{"compound": "HfTi2Au9", "space_group": "P-3m1", "method": "r2SCAN+D3(BJ)", "mean density of states in a window of roughly ±0.4 eV centred on EF [states/eV per atom]": 0.883, "degree of spin polarisation around EF [%]": 30.92, "maximum atom-resolved spin moment [μ_B]": 1.485, "formation energy referenced to the Pm-3m phases of TiAu₃ and HfAu₃ [meV atom⁻¹]": -3.409}
{"compound": "In2C3N6", "space_group": "C2/m", "system": "-1.5% uniaxial strain along [100]", "method": "DFT (PBEsol)", "energy difference ΔE with respect to the unstrained lattice [meV atom⁻¹]": 0.582, "uniaxial tensile stress (negative in compression) [GPa]": -1.091}
{"compound": "V₄C₂As₃P", "space_group": "Pm", "method": "rVV10", "average distance between As and its 3 nearest neighbours [Å]": 2.639, "average distance between P and its 3 nearest neighbours [Å]": 2.485}
{"compound": "La₂LuScO₆", "space_group": "P2₁/c", "method": "r2SCAN+SOC", "volume per atom [Å^3/atom]": 14.0}
{"compound": "SnPo", "space_group": "F-43m", "method": "OFR2", "mean density of states in a window of roughly ±0.2 eV centred on EF [states/eV per atom]": 0.344, "mean Fermi speed [10⁵ m/s]": 4.425}
{"compound": "CuAu-ordered silver indium sulfide", "method": "r2SCAN meta-GGA", "E_form [eV per atom]": -0.58}
{"compound": "BiScO₃ (bismuth scandate)", "space_group": "R-3", "method": "HSE06+D3(BJ)", "computed energy gap [eV]": 3.50}
{"compound": "MoReSi", "space_group": "P-62m", "method": "r2SCAN meta-GGA", "E_form [eV per atom]": -0.21}